First-principles data

* W on Ga's site with added H near the interface of amorphous SiO2 on amorphous InGaZnO4, 2.7 Å into the amorphous InGaZnO4 from interface 1: HISS (remark: one site in one model; a metastable level in HSE06; the glass itself may hold the carrier; includes a wider rearrangement of the stack; the same calculation in HSE06 missed its lab check) transition level above valence band of amorphous InGaZnO4 (+2/+1) 3.08 eV